Calculated properties

* dehydrated a-SiO<sub>2</sub> surface carrying free OH groups (1.4 per nm²) alongside strained, exposed Si atoms, surface Si atom (bonded to 3 O, and to F of the adsorbate; 1.5 Å below the adsorbate-free surface's top heavy atom) beside reacted WF6 (split into F5W (on O) and F (on Si)), coverage 0.69 per nm²: r2SCAN+rVV10 (remark: one small patch, and a learned potential made the glass; the surface is metastable, as it has a lower form; other products may be lower) distance from Si to its nearest bonded O neighbour 1.61 Å, largest bond length d(Si–O) 1.62 Å, Si–F bond length to the adsorbate 1.57 Å